{"compound": "rhombohedral Ir3ScSi7", "space_group": "R-3c, rhombohedral", "method": "DFT-r2SCAN", "bulk modulus [GPa]": 195}
{"compound": "rhombohedral ZnY8Se4S3", "space_group": "R-3m, rhombohedral", "method": "DFT-r2SCAN", "permittivity at 633 nm (ε1)": -3.5, "permittivity at 633 nm (ε2)": 7.0}
{"compound": "rhombohedral BiY8As3Te4", "space_group": "R-3m, rhombohedral", "method": "r2SCAN+rVV10", "calculated band gap with spin-orbit coupling [eV]": 0.00}
{"compound": "KErSnI6", "space_group": "P312", "method": "r2SCAN+rVV10 shifted to the HSE06 gap", "refractive index at long wavelengths": 2.13, "electronic permittivity": 4.54, "refractive index at 589 nm": 2.26, "birefringence at long wavelengths": 0.070, "birefringence at 589 nm": 0.103, "Abbe number": 11}
{"compound": "tetragonal AgTiZr2O", "space_group": "P4/mmm, tetragonal", "method": "DFT-r2SCAN", "quadrupole coupling size (Ti) [MHz]": 20.5, "highest NQR line (Ti) [MHz]": 4.39, "field gradient Vzz (Ag) [×10²¹ V/m²]": -2.17, "field gradient's asymmetry (Ag)": 0.00, "field gradient Vzz (O) [×10²¹ V/m²]": -1.80, "field gradient's asymmetry (O)": 0.00}
{"compound": "C14H20O4", "space_group": "P-1", "method": "r2SCAN+rVV10 shifted to the HSE06 gap", "refractive index at long wavelengths": 1.64, "electronic permittivity": 2.71, "refractive index at 589 nm": 1.66, "birefringence at long wavelengths": 0.045, "birefringence at 589 nm": 0.048, "Abbe number": 68}
{"compound": "Cu2CoSe4", "space_group": "C2/m", "method": "DFT-r2SCAN", "quadrupole coupling size (Co) [MHz]": 5.58, "highest NQR line (Co) [MHz]": 1.19}
{"compound": "orthorhombic NiNb2B3", "space_group": "Fmmm, orthorhombic", "method": "DFT-r2SCAN", "interband ε2 (0.5 eV)": 74, "interband ε2 (0.75 eV)": 49, "interband ε2 (1 eV)": 28, "interband ε2 (1.25 eV)": 27, "interband ε2 (1.5 eV)": 21, "interband ε2 (2 eV)": 20}
{"compound": "MgAs2", "space_group": "I4122", "method": "r2SCAN shifted to the HSE06 gap", "calculated onset above band gap [eV]": 0.29, "onset of direct absorption at 10 per μm [eV]": 2.53, "direct absorption at 589 nm [per μm]": 1.6, "efficiency of an ideal solar cell 0.5 μm thick by direct absorption [%]": 24.0}
{"compound": "MnCoIrGa", "space_group": "F-43m", "method": "DFT-r2SCAN", "net magnetic moment [μB per atom]": 0.00}
{"compound": "monoclinic Y6Ge2SiSe3", "space_group": "C2/m, monoclinic", "method": "r2SCAN+rVV10", "mean Bader charge (Y) [e]": 1.75, "mean Bader charge (Ge) [e]": -2.03, "mean Bader charge (Si) [e]": -2.06, "mean Bader charge (Se) [e]": -1.47}
{"compound": "tetragonal AuCuCaSi2", "space_group": "I-4m2, tetragonal", "method": "DFT-r2SCAN", "electrons per atom (filled shells, Cu 3d)": 9.7, "band centre from the Fermi level (filled shells, Cu 3d) [eV]": -3.34, "electrons per atom (filled shells, Au 5d)": 9.6, "band centre from the Fermi level (filled shells, Au 5d) [eV]": -5.77, "electrons per atom (filled shells, Si 3p)": 3.5, "band centre from the Fermi level (filled shells, Si 3p) [eV]": -3.48}